Simulation summary

* uncovered (111) face of CoSi₂ with a terminal silicon–cobalt–silicon trilayer, C atom (in CF; bonded to F, and to 2 Si and 2 Co of the surface) of reacted CF2 (split into CF (on Co and Si) and F (on Si)), coverage 0.91 per nm²: r2SCAN+rVV10 (remark: other products may be lower) C–F bond length 1.40 Å, minimum C–Si bond distance to the substrate 1.83 Å, max. C-Si bond length (adsorbate-substrate) 2.06 Å, minimum C–Co bond distance to the substrate 1.96 Å, max. C-Co bond length (adsorbate-substrate) 2.04 Å, height relative to the topmost heavy atom of the surface before adsorption 0.3 Å